DFT results

Compound	Symmetry	Method	Result
Ba1 Ca1 Cd1 Sb2	Cmc2₁	r2SCAN + SOC	energy separation between the VBM and the split-off band 0.61 eV; valence-band spin splitting 14 meV; valence-band spin-splitting strength α_v 0.51 eV Å; SOC-induced conduction-band spin splitting 0.00 meV; spin-splitting coefficient α for conduction electrons 0.13 eV Å
Cu3 Na1 S4 Ti1	P4̄3m	r2SCAN + SOC	energy separation between the VBM and the split-off band 0.062 eV; valence-band spin splitting 0.00 meV; SOC-induced conduction-band spin splitting 0.00 meV
chalcopyrite Ga2AsP	I-42d	r2SCAN + SOC	energy separation between the VBM and the split-off band 0.21 eV; valence-band spin splitting 0.00 meV; SOC-induced conduction-band spin splitting 0.00 meV
zinc-blende BeO	-	r2SCAN + SOC	energy separation between the VBM and the split-off band 0.037 eV; valence-band spin splitting 0.00 meV; SOC-induced conduction-band spin splitting 0.00 meV
Al1 Li4 Sc3 Se8	R3̄m	r2SCAN + SOC	energy separation between the VBM and the split-off band 0.42 eV; valence-band spin splitting 0.00 meV; valence-band spin-splitting strength α_v 0.00 eV Å; SOC-induced conduction-band spin splitting 0.00 meV; spin-splitting coefficient α for conduction electrons 0.00 eV Å
Hf1 Pt1 Si1	F4̄3m	r2SCAN + SOC	energy separation between the VBM and the split-off band 0.63 eV; valence-band spin splitting 23 meV; SOC-induced conduction-band spin splitting 0.00 meV; spin-splitting coefficient α for conduction electrons 0.07 eV Å
Fr4 Se4 Zr1	I4̄2m	r2SCAN + SOC	energy separation between the VBM and the split-off band 0.31 eV; valence-band spin splitting 3 meV; valence-band spin-splitting strength α_v 0.07 eV Å; SOC-induced conduction-band spin splitting 0.00 meV
ordered Cd₀.₇₅Zn₀.₂₅Se	P4̄3m	r2SCAN + SOC	energy separation between the VBM and the split-off band 0.36 eV; valence-band spin splitting 1 meV; SOC-induced conduction-band spin splitting 0.00 meV
Bi1 Ir1 Zr1	F4̄3m	r2SCAN + SOC	energy separation between the VBM and the split-off band 0.71 eV; valence-band spin splitting 0.00 meV; SOC-induced conduction-band spin splitting 0.00 meV
Cd2 Cu1 Ga1 Te4	I4̄2m	r2SCAN + SOC	energy separation between the VBM and the split-off band 0.58 eV; valence-band spin splitting 0.00 meV; valence-band spin-splitting strength α_v 0.06 eV Å; SOC-induced conduction-band spin splitting 0.00 meV
Ge1 P4 Sn1 Zn2	I4̄	r2SCAN + SOC	energy separation between the VBM and the split-off band 0.077 eV; valence-band spin splitting 0.00 meV; SOC-induced conduction-band spin splitting 0.00 meV
ordered Mg₀.₅Cd₀.₅Se	P3m1	r2SCAN + SOC	energy separation between the VBM and the split-off band 0.37 eV; valence-band spin splitting 0.00 meV; SOC-induced conduction-band spin splitting 0.00 meV; spin-splitting coefficient α for conduction electrons 0.19 eV Å
Ba1 Ga2 Ge1 Se6	P1	r2SCAN + SOC	energy separation between the VBM and the split-off band 0.39 eV; valence-band spin splitting 5 meV; valence-band spin-splitting strength α_v 0.14 eV Å; SOC-induced conduction-band spin splitting 28 meV
Be1 Te2 Zn1	I4̄2d	r2SCAN + SOC	energy separation between the VBM and the split-off band 0.90 eV; valence-band spin splitting 0.00 meV; SOC-induced conduction-band spin splitting 2 meV
Ga1 In1 Se4 Zn1	I4̄	r2SCAN + SOC	energy separation between the VBM and the split-off band 0.37 eV; valence-band spin splitting 0.00 meV; valence-band spin-splitting strength α_v 0.06 eV Å; SOC-induced conduction-band spin splitting 0.00 meV; spin-splitting coefficient α for conduction electrons 0.07 eV Å
Cl6 Na1 Rb2 Sc1	Fm3̄m	r2SCAN + SOC	energy separation between the VBM and the split-off band 0.065 eV; valence-band spin splitting 0.00 meV; valence-band spin-splitting strength α_v 0.00 eV Å; Δ_SO (conduction band) 0.020 eV; SOC-induced conduction-band spin splitting 0.00 meV
NaSrCoH6	F-43m	r2SCAN + SOC	energy separation between the VBM and the split-off band 0.10 eV; valence-band spin splitting 8 meV; SOC-induced conduction-band spin splitting 0.00 meV
chalcopyrite AgAlTe₂	-	r2SCAN + SOC	energy separation between the VBM and the split-off band 0.64 eV; valence-band spin splitting 18 meV; valence-band spin-splitting strength α_v 0.42 eV Å; SOC-induced conduction-band spin splitting 0.00 meV; spin-splitting coefficient α for conduction electrons 0.06 eV Å
Ag1 Cu1 Si1 Te4 Zn1	I4̄	r2SCAN + SOC	energy separation between the VBM and the split-off band 0.57 eV; valence-band spin splitting 1 meV; valence-band spin-splitting strength α_v 0.24 eV Å; SOC-induced conduction-band spin splitting 0.00 meV; spin-splitting coefficient α for conduction electrons 0.12 eV Å
Ra2 S3 Sr1	P3̄m1	r2SCAN + SOC	energy separation between the VBM and the split-off band 0.20 eV; valence-band spin splitting 0.00 meV; valence-band spin-splitting strength α_v 0.00 eV Å; SOC-induced conduction-band spin splitting 0.00 meV; spin-splitting coefficient α for conduction electrons 0.00 eV Å
La2 O9 Ti3	I23	r2SCAN + SOC	energy separation between the VBM and the split-off band 0.063 eV; valence-band spin splitting 0.00 meV; SOC-induced conduction-band spin splitting 0.00 meV
ordered ZnSe₀.₅S₀.₅	R3m	r2SCAN + SOC	energy separation between the VBM and the split-off band 0.27 eV; valence-band spin splitting 0.00 meV; SOC-induced conduction-band spin splitting 0.00 meV
B6 O12 Te1 Zn4	I4̄3m	r2SCAN + SOC	energy separation between the VBM and the split-off band 0.36 eV; valence-band spin splitting 0.00 meV; SOC-induced conduction-band spin splitting 0.00 meV
N4 Ta2 Zn1	Fd3̄m	r2SCAN + SOC	energy separation between the VBM and the split-off band 0.077 eV; valence-band spin splitting 0.00 meV; valence-band spin-splitting strength α_v 0.00 eV Å; SOC-induced conduction-band spin splitting 0.00 meV; spin-splitting coefficient α for conduction electrons 0.00 eV Å
As2 Cs1 Mg1 P1 Zn3	Pmm2	r2SCAN + SOC	energy separation between the VBM and the split-off band 0.21 eV; valence-band spin splitting 0.00 meV; SOC-induced conduction-band spin splitting 0.00 meV
O1 P2 Sr4	Cmce	r2SCAN + SOC	energy separation between the VBM and the split-off band 0.056 eV; valence-band spin splitting 0.00 meV; valence-band spin-splitting strength α_v 0.00 eV Å; SOC-induced conduction-band spin splitting 0.00 meV; spin-splitting coefficient α for conduction electrons 0.00 eV Å
Cu3 Te3 Y1	R3̄	r2SCAN + SOC	energy separation between the VBM and the split-off band 0.57 eV; valence-band spin splitting 0.00 meV; valence-band spin-splitting strength α_v 0.00 eV Å; SOC-induced conduction-band spin splitting 0.00 meV; spin-splitting coefficient α for conduction electrons 0.00 eV Å
Li2 S1 Se3 Tl2	C2	r2SCAN + SOC	energy separation between the VBM and the split-off band 0.31 eV; valence-band spin splitting 5 meV; valence-band spin-splitting strength α_v 0.31 eV Å; SOC-induced conduction-band spin splitting 0.00 meV; spin-splitting coefficient α for conduction electrons 0.24 eV Å
Rb3 Ta1 Te4	I4̄3m	r2SCAN + SOC	energy separation between the VBM and the split-off band 0.42 eV; valence-band spin splitting 0.00 meV; SOC-induced conduction-band spin splitting 0.00 meV
Li2 Na1 Sb1	Fm3̄m	r2SCAN + SOC	energy separation between the VBM and the split-off band 0.62 eV; valence-band spin splitting 0.00 meV; valence-band spin-splitting strength α_v 0.00 eV Å; SOC-induced conduction-band spin splitting 0.00 meV; spin-splitting coefficient α for conduction electrons 0.00 eV Å
K2 Rb1 Ta1 Te4	I4̄2m	r2SCAN + SOC	energy separation between the VBM and the split-off band 0.43 eV; valence-band spin splitting 7 meV; valence-band spin-splitting strength α_v 0.15 eV Å; SOC-induced conduction-band spin splitting 4 meV; spin-splitting coefficient α for conduction electrons 0.09 eV Å
Ca6 F1 N1 Sn2	Fm3̄m	r2SCAN + SOC	energy separation between the VBM and the split-off band 0.36 eV; valence-band spin splitting 0.00 meV; valence-band spin-splitting strength α_v 0.00 eV Å; SOC-induced conduction-band spin splitting 0.00 meV; spin-splitting coefficient α for conduction electrons 0.00 eV Å